First-principles data

With DFT-r2SCAN, we obtain for the Nb1 O5 V1(010) surface (space group Cm) (5.6 Å film) a surface energy of 0.60 J/m².
With DFT-PBEsol, we obtain for the Pt1 Sn3 Te8(10-10) surface (space group P-3m1) (3.7 Å film) (remark: doubtful: it includes the strain energy of another functional's geometry) a surface energy of 0.33 J/m².
With DFT-PBEsol, we obtain for the Ga2 N1 P1(11-20) surface (space group P3m1) (3.5 Å film) a surface energy of 0.38 J/m².
With DFT-r2SCAN, we obtain for the (010) surface of orthorhombic TiNiSi (space group Pnma) (3.6 Å film) (remark: doubtful: it includes the strain energy of another functional's geometry) a surface energy of 2.42 J/m².
Calculations on the In1 Ni2 Sb1(100) surface (space group Pmn2_1) (5.7 Å film) with DFT-r2SCAN (remark: doubtful: it includes the strain energy of another functional's geometry) yield a surface energy of 1.16 J/m².
With DFT-PBEsol, we obtain for the (100) surface of Lu2Si3N4O3 (space group P-421m) (11.4 Å film) (remark: doubtful: it includes the strain energy of another functional's geometry) a surface energy of 2.53 J/m².
With DFT-PBEsol, we obtain for the (11-20) surface of hexagonal FeTe (space group P63/mmc) (6.0 Å film) a surface energy of 0.98 J/m².
Calculations on the Ir1 Ru1(11-20) surface (space group P-6m2) (5.4 Å film) with PW91 (remark: doubtful: it includes the strain energy of another functional's geometry) yield a surface energy of 3.46 J/m².
Calculations on the Pb3 S2 Se1(11-20) surface (space group P-3m1) (8.6 Å film) with DFT-PBEsol (remark: doubtful: it includes the strain energy of another functional's geometry) yield a surface energy of 0.41 J/m².
Calculations on the Ca1 Ge1 Si1(11-20) surface (space group R3m) (7.8 Å film) with DFT-PBE yield a surface energy of 0.89 J/m².
With PET-MAD-S 1.6 (machine-learned potential), we obtain for the (11-20) surface of Cd2AsCl (space group R3m) (4.4 Å film) a surface energy of 0.20 J/m².
Calculations on the As1 Ga1 In1 N1(11-20) surface (space group P3m1) (3.8 Å film) with PBE+D3(BJ) (remark: doubtful: it includes the strain energy of another functional's geometry) yield a surface energy of 0.62 J/m².